Calculated properties

According to DFT (r2SCAN), TaInCoS$_3$ (No. 11) has a states at Fermi level with spin-orbit coupling of 0.20 per eV per atom. At the r2SCAN+rVV10 level, C$_{12}$H$_{12}$MnN$_{10}$O$_2$ (No. 14) shows a volume of 9.9 Å³/atom. According to DFT (r2SCAN), PtFe$_4$Ti$_5$ (No. 123) has a states at the Fermi level of 0.62 per eV per atom. At the r2SCAN+U level, NiZn$_2$F$_6$ (No. 12) shows an elastic constant (C44) of 18.1 GPa, an elastic constant (C55) of 39.8 GPa, an elastic constant (C66) of 10.5 GPa, an elastic constant (C15) of 8.9 GPa, an elastic constant (C25) of 2.2 GPa and an elastic constant (C35) of -2.7 GPa. According to DFT (r2SCAN), OsGd$_6$O$_{12}$ (No. 148) has an electrons per atom (filled shells, O 2p) of 4.9 and a band centre from the valence band top (filled shells, O 2p) of -2.87 eV. According to DFT (r2SCAN), Ni$_3$AsSe (No. 26) has an electrons per atom (filled shells, Ni 3d) of 8.8, a band centre from the Fermi level (filled shells, Ni 3d) of -2.17 eV, an electrons per atom (filled shells, As 4s) of 1.7, a band centre from the Fermi level (filled shells, As 4s) of -12.38 eV, an electrons per atom (filled shells, As 4p) of 3.7 and a band centre from the Fermi level (filled shells, As 4p) of -4.93 eV. According to DFT (r2SCAN), Rh$_4$HfCaSi$_4$ (No. 123) has a volume of 15.8 Å³/atom. At the DFT (r2SCAN) level, AlPd$_7$Ge$_2$ (No. 139) shows a mean interband ε2 from 800 to 2500 nm of 41. At the DFT (r2SCAN) level, Al$_4$PtRhSr$_2$ (No. 38) shows an electrons per atom (filled shells, Rh 4d) of 8.6, a band centre from the Fermi level (filled shells, Rh 4d) of -2.63 eV, an electrons per atom (filled shells, Pt 5d) of 9.1, a band centre from the Fermi level (filled shells, Pt 5d) of -3.98 eV, an electrons per atom (filled shells, Al 3p) of 2.4 and a band centre from the Fermi level (filled shells, Al 3p) of -2.75 eV. At the DFT (r2SCAN) level, In$_5$Zn$_2$Y$_4$ (No. 10) shows a resistivity times mean free path along worst axis of 31.9 ×10⁻¹⁶ Ω m². According to DFT (r2SCAN), IrNb (No. 51) has a formation energy of -0.58 eV/atom. At the DFT (r2SCAN) level, Ba3CdRuO6 (R-3c) shows an elastic constant (C11) of 164 GPa, an elastic constant (C12) of 79.9 GPa, an elastic constant (C13) of 62.2 GPa, an elastic constant (C33) of 201 GPa, an elastic constant (C44) of 30.8 GPa and an elastic constant (C14) of -4.0 GPa. At the DFT (r2SCAN) level, Rh$_2$Ca$_3$Sr$_2$ (No. 12) shows a colour CIELAB (L*) of 76, a colour CIELAB (a*) of 3, a colour CIELAB (b*) of 0.00 and a colour CIELAB (C*) of 3. At the DFT (r2SCAN) level, AgPdO(AsO4) (C2/c) shows a states at the Fermi level per eV per atom of its element (Ag 4d) of 0.12, a states at the Fermi level per eV per atom of its element (Pd 4d) of 0.28, a states at the Fermi level per eV per atom of its element (As 4s) of 0.007, a states at the Fermi level per eV per atom of its element (As 4p) of 0.011 and a states at the Fermi level per eV per atom of its element (O 2p) of 0.13. According to DFT (r2SCAN), IrNaF$_6$ (No. 12) has a net magnetic moment of 0.00 μB/atom. At the DFT (r2SCAN) level, Pa$_4$TlLi$_3$S$_{12}$ (No. 204) shows a field gradient Vzz (Li) of 0.172 ×10²¹ V/m², a field gradient's asymmetry (Li) of 0.09, a quadrupole coupling size (Li) of 0.166 MHz, a highest NQR line (Li) of 0.083 MHz, a field gradient Vzz (Tl) of 0.00 ×10²¹ V/m² and a field gradient Vzz (Pa) of 0.67 ×10²¹ V/m². According to DFT (r2SCAN), GaAu$_2$La$_8$ (No. 12) has a formation energy of -0.46 eV/atom. According to DFT (r2SCAN), Ti3Cr8Al (R3m) has a plasma frequency of 3.50 eV, a rms Fermi velocity of 2.86 ×10⁵ m/s, a resistivity times mean free path of 13.5 ×10⁻¹⁶ Ω m², a lowest plasma frequency of 2.86 eV, a highest plasma frequency of 3.78 eV and a resistivity times mean free path along best axis of 11.7 ×10⁻¹⁶ Ω m². At the DFT (r2SCAN) level, Ga$_2$AgS$_4$ (No. 111) shows a width of hyperbolic range of 0.51 eV and a mean interband ε2 from 800 to 2500 nm of 2.5. At the DFT (r2SCAN) level, Zn$_2$Ag$_5$Sr (No. 71) shows a reflectance (450 nm) of 78 %, a reflectance (550 nm) of 84 %, a reflectance (633 nm) of 85 % and a reflectance (650 nm) of 85 %. According to r2SCAN+U, NpInRb$_2$Cl$_6$ (No. 14) has a field gradient Vzz (Rb) of -1.96 ×10²¹ V/m², a field gradient's asymmetry (Rb) of 0.81, a quadrupole coupling size (Rb) of 6.31 MHz, a highest NQR line (Rb) of 3.48 MHz, a field gradient Vzz (In) of -1.23 ×10²¹ V/m² and a field gradient's asymmetry (In) of 0.46. According to r2SCAN+rVV10, C$_3$N (No. 65) has a nearest neighbours (N–N) of 1.09 Å and a nearest neighbours (C–C) of 1.42 Å. At the DFT (r2SCAN) level, NbKSiO$_5$ (No. 15) shows a distance to the next valence band of 0.00 eV. At the DFT (r2SCAN) level, In$_6$RhBa (No. 123) shows a plasma frequency of 4.68 eV, a rms Fermi velocity of 7.87 ×10⁵ m/s, a resistivity times mean free path of 18.7 ×10⁻¹⁶ Ω m², a lowest plasma frequency of 3.58 eV, a highest plasma frequency of 5.15 eV and a resistivity times mean free path along best axis of 15.5 ×10⁻¹⁶ Ω m². At the DFT (r2SCAN) level, TaTiB$_4$ (No. 191) shows an interband ε2 (0.5 eV) of 36, an interband ε2 (0.75 eV) of 28, an interband ε2 (1 eV) of 25, an interband ε2 (1.25 eV) of 21, an interband ε2 (1.5 eV) of 18 and an interband ε2 (2 eV) of 16. According to r2SCAN+U+rVV10, FeV16O41 (Pmm2) has an electrons per atom (filled shells, Fe 3d) of 5.8, a band centre from the valence band top (filled shells, Fe 3d) of -5.77 eV, an electrons per atom (filled shells, V 3d) of 2.9, a band centre from the valence band top (filled shells, V 3d) of -5.01 eV, an electrons per atom (filled shells, O 2p) of 4.7 and a band centre from the valence band top (filled shells, O 2p) of -4.17 eV. At the DFT (r2SCAN) level, SnRh$_3$La$_2$ (No. 166) shows an absorption of a small sphere in water (400 to 700 nm) of 14 μm²/μm³ and an absorption of a small sphere in water (700 to 1350 nm) of 4.8 μm²/μm³. According to r2SCAN+U, bismuth ferrite (BiFeO$_3$) (No. 15) has an electrons per atom (filled shells, O 2p) of 5.1 and a band centre from the valence band top (filled shells, O 2p) of -2.61 eV. According to DFT (r2SCAN), LaCo2SiP (I4mm) has a colour CIELAB (L*) of 70, a colour CIELAB (a*) of 5, a colour CIELAB (b*) of 2 and a colour CIELAB (C*) of 5. At the DFT (r2SCAN) level, Zn$_5$AuRh$_6$ (No. 71) shows a formation energy of -0.30 eV/atom. At the DFT (r2SCAN) level, ScY$_2$Si$_2$ (No. 127) shows a field gradient Vzz (Si) of 2.87 ×10²¹ V/m² and a field gradient's asymmetry (Si) of 0.02. According to r2SCAN shifted to the HSE06 gap, Pr$_2$Ge$_2$O$_7$ (No. 1) (remark: 4f levels left out) has an onset of direct absorption at 1 per μm of 5.72 eV, a computed onset above band gap of 0.19 eV, an onset of direct absorption at 10 per μm of 6.57 eV, a direct absorption at 589 nm of 0.00 per μm and an efficiency of an ideal solar cell 0.5 μm thick by direct absorption of 0.0 %.